Computed values

formula; system; functional; remark; result
slab model of the orthorhombic Pca21 Hf0.5Zr0.5O2 (101) surface (free-standing, 8 cation layers); polar axis c, Hf and Zr in alternate planes, with 3 × (O replaced by NH) on each face per 37 Å² cell; PBEsol on r²SCAN+rVV10 geometries; "not checked against measurements; it may have no barrier to the lower form; sensitive to the arrangement of H; only metastable"; vacuum level offset ΔE_vac (positive polar face minus negative polar face) -1.67 eV
slab model of the orthorhombic Pca21 HfO2 (111) surface (free-standing, 5 cation layers); polar axis c, 1×2 cell, with 3 × (OH⁻ added on the positive face and H⁺ added on the negative face) per 90 Å² cell; LDA on r²SCAN+rVV10 geometries; "not checked against measurements; sensitive to the arrangement of H"; vacuum level offset ΔE_vac (positive polar face minus negative polar face) 0.76 eV
a free-standing (111) film of 5 cation layers cut from polar orthorhombic (Pca21) ZrO2; polar axis c, with 3 H2O taken up on each face per 46 Å² cell; r²SCAN+rVV10; "not checked against measurements; sensitive to the arrangement of H"; "vacuum level offset ΔE_vac (positive polar face minus negative polar face) -1.73 eV; ionization potential change ΔI compared with the bare slab (bulk valence band top to vacuum level, both faces averaged) -0.84 eV"
a free-standing (0001) film of 6 cation layers cut from wurtzite (P63mc) AlN; 2×2 cell, with 3 × (OH⁻ added on the positive face and H⁺ added on the negative face) per 33 Å² cell; r²SCAN+rVV10; "not checked against measurements; sensitive to the arrangement of H"; vacuum level offset ΔE_vac (positive polar face minus negative polar face) 1.60 eV